Simulation summary

Task: estimate the rev-vdW-DF2 on r2SCAN+rVV10 geometries result for the reaction Si-N + CH3OH → Si-OCH3 + H-N of one molecule with one Si-N bond in Si2N2O in the amorphous state (for a single 1.73 Å bond selected for its low transition-state energy, attacked Si coordinated by 1 O and 3 N, leaving N by 3 Si at 93° and 156° to that bond) (remark: the same calculation in r2SCAN+rVV10 missed its lab check on reaction energies; a learned potential made the glass; the attacked bond doesn't fully break).
Answer: product-state energy with the free molecule plus empty glass as the zero of energy (negative = more stable) 0.21 eV

Task: estimate the one-shot HSE06 on r2SCAN+rVV10 orbitals and geometries result for a freestanding ZrO2 membrane with (100) faces and 6 cation layers, derived from the polar oIII polymorph (Pca2_1) (spontaneous polarization along c, 1×2 cell, bare surfaces, co-doped with 1 Ta (on Zr) and 1 N (on O) per 51 Å², dopants in the outermost cation plane) (remark: the same calculation in r2SCAN+rVV10 missed its lab check; the doped film is only metastable with the dopants in the middle).
Answer: segregation energy relative to the film centre, negative if favourable -0.536 eV per Ta

Task: estimate the r2SCAN+rVV10 on r2SCAN geometries result for an extra K atom in amorphous TeO2 (charge 0, mean over cells) (remark: not checked against measurements; a learned potential made the glass; charge or spin leaves the guest in some cells; a lower path may be missing).
Answer: effective migration barrier over 10 Å, measured from the lowest site 1.88 eV

Q: What does r2SCAN+rVV10//rev-vdW-DF2 give for SiH2CH3* on acac-precovered CoSi(100) (mixed Co–Si termination, 2.6 acac ligands/nm²) (1.56 nm² cell, acac: acetylacetonate) (remark: the same calculation in rev-vdW-DF2 missed its lab check on clean surfaces; the slab's lower magnetic state isn't used; the clean surface's cell may differ in width)?
A: The change in adsorbate binding energy from the clean surface (positive = weakened, negative = strengthened) is 1.36 eV.

Task: estimate the RPBE on r2SCAN geometries result for one impact of a neutral 25 eV Ar atom on silicon (111) terminated atop every surface silicon atom by hydrogen, with 7.8 hydrogen per nm² exchanged for chlorine (along the normal, straight-in line passing 1.72 Å from Cl (z = +2.1 Å) and 1.72 Å from Si (z = 0), z from the top, slab at 0 K, when the projectile feels its largest force) (remark: not checked against measurements; one trajectory, not a mean).
Answer: P.E. w.r.t. the resting slab and a non-interacting projectile 5.87 eV

Task: estimate the r2SCAN meta-GGA result for a Ga atom (bonded to 5 O; to 4 O without the defect; 3.67 Å from the defect) at an O vacancy holding one H (charge +1; as H on metal; the missing O was bonded to 1 In and 2 Ga; nearest metals Ga at 1.8 Å, In at 2.3 Å, Ga at 3.0 Å, Ga at 3.6 Å and Ga at 3.7 Å) in amorphous InGaO_x (In/Ga = 1/5) (remark: not checked against measurements; a learned potential made the glass; includes a lasting rearrangement of the glass; without the cell's charged background, about 0.2 eV higher per unit of positive charge; with the core hole its sign may differ).
Answer: Ga 1s XPS binding energy shift (initial-state approximation) referenced to the mean of all Ga sites in the defect-free film -0.52 eV and initial-state gallium 1s core-electron binding energy minus that of the same atom without the defect -0.34 eV

Task: estimate the r2SCAN on r2SCAN+rVV10 geometries result for the reaction Si-OH + H2S → Si-SH + H2O of one molecule with one Si-OH bond in amorphous SiO2 with one OH group to six Si (modelled as Si36O75H6) (at one 1.62 Å bond picked for a low product, with the attacked Si bonded to 4 O, and the leaving O to 1 H and 1 Si at an angle of 118° to the bond) (remark: not checked against measurements; the glass is a bond-switching model).
Answer: insertion energy of the intact molecule from the gas phase to a site beside the bond in the empty glass -0.35 eV

Q: What does r2SCAN meta-GGA give for an Ir substitutional (Ir_W) in tungsten in Pm-3n (most stable of the symmetry-inequivalent sites)?
A: The Ir Bader charge is -1.58 e, the local magnetic moment on Ir is 0 Bohr magnetons, the relaxation volume is -2.6 Å³ and the nearest Ir–W separation is 2.82 Å.

Q: What does r2SCAN+rVV10 give for the reaction As-Se + HCl → As-Cl + H-Se of one molecule with one As-Se bond in amorphous As2Se3 (at one 2.43 Å bond picked for a low transition state and for a low product, with the attacked As bonded to 3 Se, and the leaving Se to 2 As at an angle of 88° to the bond, at the transition state) (remark: a learned potential made the glass; the highest of 2 saddles; a higher saddle may lie on the way)?
A: The imaginary frequency (rest of the glass fixed) is 301 cm^-1, the d(As–Se) between the attacked and leaving atoms is 2.57 Å, the distance from the molecule-derived Cl to the attacked As site is 3.20 Å, the separation between the incoming molecule's Cl and the transferred H is 2.03 Å and the Se(leaving)–H(transferred) distance is 1.54 Å.

Task: estimate the HSE06 (partly with r2SCAN force constants) + T-matrix and Boltzmann transport result for Si at the Ga position (Si_Ga) in indium gallium zinc oxide in R3m (modeled as ordered, q = +1 defects at 1E20/cm³, no phonon scattering by electrons or holes) (remark: the same calculation in r2SCAN missed its lab check on dopants that give free carriers; the defect's scattering is probably a little low; the real, disordered material conducts heat much less well).
Answer: average phonon-defect relaxation rate 1/τ at 0.5 THz, force-constant change only 0.0025 ns⁻¹

Task: estimate the HSE06 on r2SCAN geometries result for Si3Ge (P-4m2) with Se on 6.25% of the Ge sites (7.5×10²⁰ cm⁻³) (ordered alloy, periodic array of neutral dopants, at the undoped r2SCAN lattice, no spin-orbit coupling) (remark: not checked against measurements).
Answer: theoretical host Eg without dopants 0.908 eV

Task: estimate the HSE06 hybrid DFT result for Si at the Al position (Si_Al) in alpha-alumina in R-3c (M_tot = 0 μ_B at q = -1, M_tot = 1 μ_B at q = -2) (remark: it has rearranged away from the named sites; such values missed their lab check).
Answer: ΔE_rel at q = -1, initial geometry q = -2 2.24 eV, Huang–Rhys S of the final charge state -1 after a vertical transition at the geometry of charge state -2 47, effective phonon energy at charge -1, -1/-2 configuration coordinate 43 meV, effective phonon energy at charge -2, -1/-2 configuration coordinate 40 meV and photoluminescence linewidth at 0 K for recombination of a valence-band hole with the defect in charge state -2 0.66 eV

Task: estimate the harmonic transition-state theory on rev-vdW-DF2 result for the splitting of Al(CH2CHCH2)(C2H5)2* into Al(CH2CHCH2)(C2H5)* and C2H5* on the Ni2Al3(10-11) surface with aluminum as the outermost layer (remark: this method missed its lab check on barriers; the barrier may be too low, as DFT didn't follow the whole path).
Answer: log10(kf/s⁻¹) at 200 °C 9.6, log10(kf/s⁻¹) at 300 °C 10.0, log10(kf/s⁻¹) at 400 °C 10.3, log10(k_rev/s⁻¹) at 300 °C, per site at unit coverages 5.0 and log10 of the probability of reaction per surface impingement from the gas at 300 °C 0.0

Q: What does ωB97X-D3(BJ) give for the reactant complex of the gas-phase ligand exchange TiH2F2 + BH3 → TiH3F + BH2F (singlet)?
A: The B-F internuclear distance for the bond formed in going from reactants to products is 3.33 Å and the MBO of the B–F bond that forms in the reaction is 0.00.

Q: What does PBEsol on HSE06 geometries give for an As dangling bond (backed by two Ga) (charge -1; 0.5 Å into the GaAs from the interface; nearest its centre are As at 0.0 Å, Ga at 2.4 Å and Ga at 2.5 Å) in a stack of Al2O3 on GaAs(001) (As-term.) (remark: atoms' shifts narrowly missed their lab check; one small model of the interface)?
A: The As 3d ΔBE due to the defect (initial state, single atom, r = 0.0 Å from the defect centre) is -0.75 eV, the Ga 2p ΔBE due to the defect (initial state, single atom, r = 2.4 Å from the defect centre) is -0.30 eV, the Ga 2p ΔBE due to the defect (initial state, single atom, r = 2.5 Å from the defect centre) is -0.32 eV, the Al 2p ΔBE due to the defect (initial state, single atom, r = 2.7 Å from the defect centre) is -0.35 eV, the O 1s ΔBE due to the defect (initial state, single atom, r = 3.0 Å from the defect centre) is -0.57 eV and the O 1s ΔBE due to the defect (initial state, single atom, r = 3.2 Å from the defect centre) is -0.39 eV.

Task: estimate the HSE06 hybrid DFT result for a Si atom (bonded to 3 O at 1.61 to 1.81 Å and 1 Si at 2.59 Å; 2.2 Å from the defect's centre; 2.0 Å into the amorphous SiO2 from the interface at the Si face (0001) of 4H-SiC) at an O vacancy with added 2 H (charge +2; 1.2 Å into the amorphous SiO2 from the interface at the Si face (0001) of 4H-SiC) in a stack of SiO2 on the {0001} faces of 4H-SiC (remark: one small model of the interface; the passivant doesn't stay bonded at the defect).
Answer: ground-state IAO charge of Si 1.36 e

Task: estimate the harmonic transition-state theory on RPBE//rev-vdW-DF2 result for the reaction Al(Me-amd)I* → Al(Me-amd)* + I* on Al/Cu-terminated θ-CuAl2(101) (Me-amd: N,N'-dimethylacetamidinate).
Answer: log10(kf/s⁻¹) at 200 °C 13.0, log10(kf/s⁻¹) at 300 °C 13.1, log10(kf/s⁻¹) at 400 °C 13.1 and log10(k_rev/s⁻¹) at 300 °C, per site at unit coverages 12.5

Q: What does harmonic transition-state theory on RPBE//rev-vdW-DF2 give for the surface reaction SiH2I2* → SiHI2* + H* on CsCl-type RuSi (110), Ru/Si-terminated, carrying 5.1 I per nm² beforehand (periodic surface cell of 0.97 square nanometres)?
A: The log10(reaction probability per collision from the gas) at 300 °C, site blocking by the layer ignored is -20.8.

Q: What does r2SCAN+rVV10 give for one triplet O2 molecule in amorphous Nb2O5 (at one cell's lowest site, centred 2.68 Å from the nearest atom of the undisturbed glass, closest contact O to O 2.68 Å, at rest) (remark: a learned potential made the glass; the search can miss sites where the gas takes an electron or reacts)?
A: The highest harmonic vibrational wavenumber of the guest in the rigid glass is 1610 cm^-1, the rigid-host harmonic frequency ω of guest mode 2 (in descending order of frequency) is 200 cm^-1, the 3rd highest harmonic frequency of the guest (host atoms fixed) is 160 cm^-1, the 4th highest harmonic frequency from the guest-only partial Hessian is 130 cm^-1, the 5th highest harmonic frequency from the guest-only partial Hessian is 110 cm^-1 and the 6th highest harmonic frequency from the guest-only partial Hessian is 100 cm^-1.

Q: What does LAK with a full core hole on r2SCAN geometries give for an O atom (of a hydroxyl; neighbours Ga at 1.88 Å (which has 4 O), Zn at 2.07 Å (5 O), Zn at 2.27 Å (5 O); H at 1.001 Å; 1.0 Å from the defect) at interstitial H (charge +1; as a hydroxyl; nearest metals Ga at 2.2 Å, Zn at 2.4 Å, Zn at 2.5 Å, Zn at 2.6 Å and Ga at 2.7 Å) in amorphous GaZnO_x (Ga/Zn = 1/1) (remark: such values missed their lab check; a learned potential made the glass)?
A: The O K-edge absorption onset shift relative to the same atom without the defect is 2.07 eV and the shift of the intensity-weighted mean energy of the O K-edge absorption vs. the same atom with the defect absent is 0.90 eV.

Q: What does rev-vdW-DF2 give for the reaction 2 Al(CH3)3(g) + 1/2 [NiCl2]2(g) → Ni(s) + 2 Al(CH3)2Cl(g) + 2 CH3(g) (remark: this method missed its lab check, putting depositions too far uphill)?
A: The reaction energy without zero-point or thermal corrections is 0.30 eV, the reaction free energy at 200 °C with each gas at 1 bar is -0.72 eV, the reaction free energy at 300 °C with each gas at 1 bar is -0.90 eV and the reaction free energy at 400 °C with each gas at 1 bar is -1.08 eV.

Q: What does ωB97M-V with measured sublimation enthalpies and rev-vdW-DF2's formation energy of the solid give for the reaction Ni(iPr-amd)2(g) + Al(CH3CH(CH2)CH3)3(g) → NiAl(s) + 2 CH3CH(CH3)NC(CH3)NC(CH3)CH3(g) + 3 CH3C(CH2)CH3(g) + 5/2 H2(g) (iPr-amd: N,N'-diisopropylacetamidinate) (remark: this method missed its lab check)?
A: The enthalpy of reaction at 298 K is 1.36 eV.

Q: What does HSE06 hybrid DFT give for an N dangling bond (backed by three Ga) with added F near the interface of SiO2 on the polar faces of GaN (1.1 Å into the GaN from interface 2, the N face, (000-1), of GaN against SiO2) (remark: one site in one model; the site was built around H, so may be tight; a lower structure may be missing; not checked against measurements)?
A: The binding energy of F relative to a free F atom (positive if bound), charge state 0 before and after binding is 1.95 eV and the binding energy with respect to free atomic fluorine for a mid-gap Fermi level in GaN (positive means favourable) is 1.95 eV.

Q: What does transition-state theory on ωB97M-V//r2SCAN+rVV10 give for the reaction AsH3(g) → AsH2* + H* (dissociative adsorption; AsH2 goes to the Ga atom and H to the Sb atom) at two bonded surface atoms (bare Ga and bare Sb) on adsorbate-free GaAs(110) (1.35 nm² simulation cell) (remark: r2SCAN+rVV10 missed its lab check on barriers)?
A: The log₁₀ of the rate of crossing the barrier from the gas, per free site, in s⁻¹, at p = 1 Torr and T = 400 °C is -3.1, the log₁₀ of the rate of crossing the barrier from the gas, per free site, in s⁻¹, at p = 1 Torr and T = 550 °C is -2.0, the log₁₀ of the rate of crossing the barrier from the gas, per free site, in s⁻¹, at p = 1 Torr and T = 700 °C is -1.2, the log10 of the rate constant in s⁻¹ from the adsorbed state at 400 °C is 2.7, the log10 of the rate constant in s⁻¹ from the adsorbed state at 550 °C is 4.5 and the log10 of the rate constant in s⁻¹ from the adsorbed state at 700 °C is 5.8.